Computed values

[r2SCAN] VB3 (C2/m): theoretical Eg = 0.00 eV
[r2SCAN+U] MgV3O6 (P1): largest site-resolved magnetic moment = 1.47 Bohr magnetons, volume magnetization μ0M = 0.52 T, magnetic energy difference ΔE = E_other − EFM (lowest-energy other order) = 2 meV per magnetic atom